Calculated properties

* BaPbBiTaO6 (Cm): HSE06 (remark: doubtful: this method may have relaxed the cell to another structure than the given one; without LO-TO splitting) highest optical phonon frequency at Γ 796 1/cm
* Sc2CrAuC (P4/mmm, tetragonal), 4 GPa: HSE06 (remark: without LO-TO splitting) highest optical phonon frequency at Γ 751 1/cm
* AgCuCdSiS4 (I-4, tetragonal): PET-MAD-S 1.6+D3(BJ) (machine-learned potential) (remark: without LO-TO splitting) highest optical phonon frequency at Γ 488 1/cm
* In7P2As3Sb2 (R3m, rhombohedral): GFN1-xTB (tight binding) (remark: without LO-TO splitting) highest optical phonon frequency at Γ 333 1/cm
* Ba2HgO2Br2 (C2/m): PBEsol (remark: without LO-TO splitting) highest optical phonon frequency at Γ 580 1/cm
* Mg2Hg2Se3Te (P3m1): r2SCAN (remark: without LO-TO splitting) highest optical phonon frequency at Γ 308 1/cm
* AuPt2Zn (I-4m2): PBEsol (remark: doubtful: differences from other cells or methods may come from unequal k-meshes, smearings or other settings; without LO-TO splitting) highest optical phonon frequency at Γ 180 1/cm
* CaScCu2Ga2 (P-3m1, trigonal): HSE06 (remark: without LO-TO splitting) highest optical phonon frequency at Γ 246 1/cm